orthorhombic GeSi3O8 in No. 71 by PBE0@PBE => theoretical band gap 6.64 eV
VZr3N4 in Cmmm by PET-OMat-S (machine-learned potential) (remark: without LO-TO splitting) => maximum zone-center phonon frequency (no LO-TO splitting) 568 cm^-1
monoclinic Ni4SiGe3 in No. 6, (010) plane strained biaxially by +0.8% by PBE => density of states within about 0.2 eV of the Fermi energy 0.330 states/eV per atom, mean biaxial stress (tension positive) 1.307 GPa
tetragonal PbSrSn2O6 in No. 123 by r2SCAN => theoretical direct band gap 3.067 eV
rhombohedral InBPSb in No. 160 by rev-vdW-DF2 => heat of formation -0.03 eV atom⁻¹
tetragonal CrFeHgZn in No. 99, under an applied pressure of 2 GPa by PBE (remark: not the ground state) => density of states within about 0.2 eV of the Fermi energy 0.685 states/eV per atom, mean magnitude of the group velocity on the Fermi surface 2.508 10⁵ m/s, DOS spin polarization near E_F -44.04 %, maximum site-projected spin moment 3.584 μ_B
ZrTe2 in P-3m1, +2% biaxial strain in the (0001) plane by r²SCAN+rVV10 => density of states within about 0.2 eV of the Fermi energy 0.245 states/eV per atom, mean magnitude of the group velocity on the Fermi surface 4.642 10⁵ m/s
monoclinic MgGeO3 in No. 12, (001) plane strained biaxially by -1.5% by PBE => m_e* 0.32 m_0
wurtzite CuCl in No. 186 by MS2 (remark: doubtful: it includes the strain energy of another functional's geometry) => total energy with respect to the I41/amd structure 46.06 meV atom⁻¹
monoclinic V2H in No. 12, (001) plane strained biaxially by +2% by PET-OMAD-S (machine-learned potential) => strain energy per atom 5.280 meV atom⁻¹, mean biaxial stress (tension positive) 4.594 GPa
2H delafossite CuInO2, uniaxial [0001] strain of +3%, laterally clamped by PBEsol => average nearest-neighbor distance 1.950 angstrom, min. O–1NN distance 1.863 angstrom, distance from oxygen to the furthest atom in its first coordination sphere 1.863 angstrom
Sn2GeCdO4, 2D sheet by PBEsol (remark: without LO-TO splitting) => maximum zone-center phonon frequency (no LO-TO splitting) 525 cm^-1